InSb, Liᵢ by r²SCAN+rVV10 -> Bader charge of the Li atom (defect charge +1) 0.88 e